an isolated pair of neutral N and Cd atoms, lowest electronic state found, head-on collision, by centre-of-mass energy / scalar-relativistic Hartree-Fock (remark: not checked against measurements) / internuclear separation at closest approach for E = 1 eV 2.060 Å / internuclear separation at closest approach for E = 3 eV 1.734 Å / internuclear separation at closest approach for E = 10 eV 1.434 Å / internuclear separation at closest approach for E = 30 eV 1.148 Å / internuclear separation at closest approach for E = 100 eV 0.862 Å / internuclear separation at closest approach for E = 300 eV 0.646 Å
amorphous oxide of Ga and Zn in the atomic ratio 1:5, O atom (bonded to 4 Zn; 2.77 Å from the defect) at an O vacancy holding one H (charge -1; as H on metal; the missing O was bonded to 1 Ga and 3 Zn; nearest metals Zn at 1.4 Å, Zn at 1.9 Å, Zn at 2.0 Å, Ga at 2.3 Å and Zn at 3.3 Å) / HSE06 on r2SCAN geometries (remark: such values missed their lab check; a learned potential made the glass; it may ionize in a larger cell; metals trap two of the electrons, and in HSE06 such forms are almost never as stable as charge +1) / electric quadrupole coupling constant C_Q of the O-17 nucleus -3.50 MHz
tBuOH adsorbed on bare Cu(111), coverage 1.14 per nm², intact / rev-vdW-DF2 / shortest bond from adsorbate O to surface Cu 2.23 Å
amorphous In-Ga-Zn-O (In:Ga:Zn = 4:1:1), Zn atom (neighbours O at 1.86, 1.93, 1.97 and 2.24 Å; nearest metal Zn at 2.99 Å; 4.04 Å from the defect) at interstitial H (charge 0; as H on metal; nearest metals Zn at 1.8 Å, Zn at 2.3 Å, Zn at 2.3 Å, Ga at 2.3 Å and Ga at 2.5 Å) / r²SCAN (remark: a learned potential made the glass; the structure isn't a minimum in HSE06; the isotropic part lacks core polarization; this form is never the stable one in HSE06) / isotropic part of the ⁶⁷Zn hyperfine interaction -3.3 MHz / ⁶⁷Zn hyperfine principal value (smallest in magnitude) 0.0 MHz / principal ⁶⁷Zn hyperfine coupling constant of intermediate magnitude -4.0 MHz / ⁶⁷Zn HFC tensor principal value of greatest magnitude -6.0 MHz
reaction NbI5(g) + Si2Cl6(g) + 11/2 H2(g) → NbSi2(s) + 6 HCl(g) + 5 HI(g) / CCSD(T) with measured sublimation enthalpies and rev-vdW-DF2's formation energy of the solid / change in enthalpy on reaction, ΔH, at 298 K 4.85 eV
OH⁻ attack on a Si(OSiH3)(OH)2-OSiH3 cluster representing SiO2 with Si–O bond rupture in aqueous medium, 3 added explicit waters, c(etchant) = 1 mol/L, along the associative path / PBE0-D3(BJ)/SMD//B3LYP-D4 (remark: this method missed its lab check) / Δ‡G at 25 °C (greatest increase from the reactants or any preceding local minimum) 62.0 kJ mol⁻¹ / log10 of the reaction rate per bond in 1/s from the Eyring equation at 25 °C with 1 M etchant 1.9
Mo5Ge3 [I4/mcm], r2SCAN-optimized geometry / GGA-PBEsol / ρ₀λ product along a (constant mean free path approximation) 18.2 ×10⁻¹⁶ Ω m² / ρλ along the c axis at constant λ 14.2 ×10⁻¹⁶ Ω m² / ρλ product (constant mean free path, from the direction-averaged conductivity) 16.6 ×10⁻¹⁶ Ω m²
reaction IrOBr(g) + e⁻ → IrBr⁻(g) + O(g) / r2SCAN-D4//ωB97X-D3(BJ) (remark: not checked against measurements; a ground state's spin is unsure) / thermochemical threshold at 0 K 3.44 eV
amorphous In-Ga-Zn-O (In:Ga:Zn = 4:2:3), Zn atom (bonded to 5 O at 1.94 to 2.17 Å), no defects, quench #5 / r²SCAN (remark: such values missed their lab check; a learned potential made the glass) / ⁶⁷Zn quadrupole coupling constant (C_Q) -9.6 MHz / asymmetry η_Q of the quadrupole coupling tensor 0.68
NaCl-type AlN with 25% Ca and 25% Zr substitution on the cation sublattice, cell and ions relaxed to zero stress, single Al24Ca12Zr12N48 SQS cell / r2SCAN+rVV10 (remark: not checked against measurements) / a lattice parameter 4.475 Å
gaseous MoH2, name: molybdenum dihydride / r2SCAN-D4//ωB97X-D3(BJ) (remark: not checked against measurements) / vertical ionization potential 8.42 eV / IP_ad (cation rearranges during geometry optimization) 7.32 eV / E(neutral) − E(anion) with both at the neutral equilibrium geometry 0.34 eV / AEA 0.97 eV / anion VDE 2.40 eV
SiHN(CH3)2* → SiN(CH3)2* + H* on Si-terminated TiSi(210) (b < c < a) / optB88-vdW//rev-vdW-DF2 (remark: the same calculation in rev-vdW-DF2 missed its lab check) / activation barrier relative to the adsorbed reactant 0.56 eV
magnesium-doped ZrO2 in the polar Pca2_1 phase, Mg on 3.12% of cation sites with compensating V_O on 1.56% of O sites, (001)-oriented film at +1% biaxial strain, single Zr31MgO63 special quasirandom structure / r²SCAN (remark: not checked against measurements) / orientationally averaged static dielectric constant, clamped cell 26.8 / out-of-plane static dielectric constant at fixed strain 29.1 / ε_∞ (mean) 4.94 / clamped static relative permittivity along a (long axis) 22.0 / static dielectric constant along b at fixed strain 29.4 / static relative permittivity ε_r along the polar c-axis at constant strain 29.1
the reaction CH2C* → CHC* + H* on N/Ti-terminated TiN(100) / r2SCAN+rVV10//rev-vdW-DF2 (remark: the same calculation in rev-vdW-DF2 missed its lab check) / activation barrier relative to the adsorbed reactant 1.49 eV
C [Fd-3m], interstitial Mg, neutral, 1e20 defects/cm³ / PBEsol (partly with r2SCAN force constants) + T-matrix and Boltzmann transport (remark: the same calculation in r2SCAN missed its lab check; from a small supercell, whose images affect the defect strongly) / mean defect scattering rate of 4 THz phonons 2.6 ns⁻¹ / mean defect scattering rate of 6 THz phonons 33 ns⁻¹ / mean defect scattering rate of 8 THz phonons 320 ns⁻¹ / mean defect scattering rate of 12 THz phonons 250 ns⁻¹ / mean defect scattering rate of 16 THz phonons 230 ns⁻¹ / mean defect scattering rate of 24 THz phonons 190 ns⁻¹
a-SiO2 slab with 4.1 surface OH per nm², reaction [C11H19O2]* + RuO4 → [C11H19O2]O2RuO2* at a full inhibitor layer of 2,2,6,6-tetramethyl-3,5-heptanedione (enol) (bound by Hthd + OH* → C11H19O2* + H2O; 1.4 per nm²), less one molecule per cell,, A = 1.45 nm² per cell / r2SCAN+rVV10 (remark: not checked against measurements; an unconfirmed saddle; one patch of a glass that a learned potential made; the slab has a lower form) / transition-state energy relative to the separated reactants -0.18 eV / ΔE‡ (from the adsorbed state) 0.43 eV
bare Si(100), with buckled dimers (p(2×2)), reaction Si2H6 → SiH2(SiH3)* + H*, 1.18 nm² cell / rev-vdW-DF2//r2SCAN+rVV10 (remark: not checked against measurements) / reaction energy to the adsorbed products, relative to the separated reactants -2.01 eV
H interstitial defect in a low-density amorphous InGaZnO4 network (5.53 g cm⁻³), mean over O sites whose first shell is 1 Ga + 3 Zn / r²SCAN (remark: a learned potential made the glass; not checked against measurements) / ΔE relative to the O-site average, q = +1 0.00 eV
ZrO2 in the polar orthorhombic (Pca2₁) phase with anion-site N (6.25%) and compensating vacancies on 3.12% of the O sites, zero stress, Zr32O58N4 supercell, single domain, axis 1 ∥ long axis, axis 3 ∥ P (fluorite reference) / r²SCAN (remark: not checked against measurements; the polar phase is strongly distorted; a more distorted form of the stress-free polar phase is lower) / C11 343 GPa / C22 414 GPa / C33 409 GPa / C23 137 GPa / C13 104 GPa / C12 134 GPa
gallium-doped ZrO2 in the polar Pca2_1 phase, Ga on 6.25% of cation sites with compensating V_O on 1.56% of O sites, (111)-oriented film at +1% biaxial strain, single Zr30Ga2O63 special quasirandom structure / r²SCAN (remark: not checked against measurements) / orientationally averaged static dielectric constant, clamped cell 28.9 / out-of-plane static dielectric constant at fixed strain 30.4 / ε_∞ (mean) 4.95 / clamped static relative permittivity along a (long axis) 21.7 / static dielectric constant along b at fixed strain 30.2 / static relative permittivity ε_r along the polar c-axis at constant strain 34.8
gaseous MoO(OMe)2, name: dimethoxooxomolybdenum / B2GP-PLYP-D3(BJ)//ωB97X-D3(BJ) (remark: not checked against measurements) / anion VDE 1.15 eV
amorphous In-Ga-Zn oxide (In:Ga:Zn = 1:1:2), O atom (neighbours Ga at 1.95 Å (which has 4 O), In at 2.08 Å (6 O), In at 2.12 Å (5 O), Zn at 2.43 Å (4 O); 2.47 Å from the defect) at interstitial H (charge -1; as H on metal; nearest metals Zn at 1.7 Å, Ga at 1.7 Å, Zn at 2.9 Å, Zn at 3.0 Å and In at 3.3 Å) / HSE06 ΔSCF on r2SCAN geometries (remark: not checked against measurements; a learned potential made the glass; usually not the lowest form at this charge; includes a lasting rearrangement of the glass; without the cell's charged background, about 0.2 eV higher per unit of positive charge) / O 1s core-level binding energy shift relative to the O average in the defect-free film -0.48 eV
hydroxylated monoclinic ZrO2(-111), with 4.5 bridging OH per nm², carrying the product of O-H* + RuCp2 → O-Ru(C5H5)* + CpH, reaction Ru(C5H5)* + H2 → RuH(C5H5)* + H* (with that H on an atom that held the fragment), A = 1.33 nm² per cell / HSE06-D3(BJ)//r2SCAN+rVV10 (remark: not checked against measurements; a lower path may exist; the precursor's own reaction is doubtful) / ΔE‡ (from the adsorbed state) 0.88 eV / transition-state energy relative to the separated reactants 0.78 eV
reaction [In(C2O4)(H2O)4]⁺ + C2O4²⁻ ⇌ [In(C2O4)2(H2O)2]⁻ + 2 H2O in aqueous solution, ligand, in any protonation state: oxalate / ωB97M-V/SMD//B3LYP-D4 with 12 explicit outer waters plus a DLPNO-CCSD(T) correction found without them (remark: the same calculation in ωB97M-V/SMD missed its lab check; the method's mean absolute error on like measurements is 2.3 log units) / log10 K_assoc at T = 25 °C 5.8
the gas-phase dissociation Sn(NMe2)2 → Sn(NMe2) + NMe2 / ωB97M-V//ωB97X-D3(BJ) (remark: not checked against measurements) / dissociation energy at 0 K 2.52 eV
the gas-phase dissociation IrCp(CO)(NCMe) → IrCp(NCMe) + CO, NCMe: acetonitrile / PBE0-D3(BJ)//ωB97X-D3(BJ) (remark: not checked against measurements) / dissociation energy at 0 K 2.94 eV
the gas-phase oxygen transfer Ru(C2H5)Cp(CO) + N2O → RuO(C2H5)Cp(CO) + N2 / PBE0-D3(BJ)//ωB97X-D3(BJ) (remark: the same calculation in ωB97M-V missed its lab check on activation energies; one step's saddle wasn't found in DFT) / H(TS) − H(separated reactants) at 298 K for triplet step 1 of 2 157.1 kJ mol⁻¹
(10-10) surface of AlN with one NH2 group bonded to each outermost aluminum and one hydrogen atom to each outermost nitrogen, band of the C-H stretch of CH2 bonded to C and N (the 2nd highest in wavenumber of 3 such; one mode per cell) at the reacting site after the step N-H* + Hf(NEtMe)4 → N-Hf(NEtMe)3* + HNEtMe, in-plane cell area of 0.9 nm² / GGA-PBEsol (remark: the product may have lower forms) / harmonic wavenumber 2912 cm⁻¹
zinc-blende InP, point defect Au_In, total magnetization (μB): 1 for q = -1, 0 for q = -2 / DD-r2SCAN (remark: such values missed their lab check) / Franck–Condon energy E_FC in final charge state -1, from the ground-state geometry of initial charge state -2 0.14 eV / S_HR in charge state -1, from the geometry of charge state -2 9.8 / effective phonon frequency ħΩ for charge state -1 in the -1/-2 configuration coordinate diagram 12 meV / Franck–Condon energy E_FC in final charge state -2, from the ground-state geometry of initial charge state -1 0.14 eV / S_HR in charge state -2, from the geometry of charge state -1 10 / effective phonon frequency ħΩ for charge state -2 in the -1/-2 configuration coordinate diagram 12 meV
bare W(110), reaction [C8H20NSi]* + HfCl4 → Cl* + [C8H20NSi]HfCl3* at a full inhibitor layer of butyl(dimethylamino)dimethylsilane (bound by SiMe2(nBu)(NMe2) → SiC8H20N* + ½ H2; 2.0 per nm²), less one molecule per cell,, 1.48 nm² cell / optB88-vdW//r2SCAN+rVV10 (remark: not checked against measurements) / reaction energy to the adsorbed products, relative to the separated reactants 0.18 eV
CrB-type TaB, r2SCAN-optimized geometry with lattice parameters c < a < b / r2SCAN + spin-orbit coupling + Boltzmann transport with a constant mean free path (remark: the same calculation in r2SCAN missed its lab check) / 295 K ordinary Hall coeff. (low field, B along a, − for electrons, + for holes) -6.78 ×10⁻¹⁰ m³/C / ordinary Hall coefficient for B ∥ b and ω_cτ ≪ 1 at 295 K (R_H < 0 for electrons) -4.53 ×10⁻¹⁰ m³/C / 295 K low-field ordinary Hall coefficient (B along c, electrons negative, holes positive) -10.7 ×10⁻¹⁰ m³/C / directionally averaged low-field Hall coefficient R_0 at T = 295 K -7.33 ×10⁻¹⁰ m³/C
4H-SiC [P63mc], Co on Si's site, 4H polytype, charge 0, spin 1/2, on the hexagonal site of Si, about Cs symmetry / r2SCAN on HSE06 geometries (remark: may be spin-contaminated) / total carbon spin population 0.05 electrons / total cobalt spin population 0.86 electrons / total silicon spin population 0.09 electrons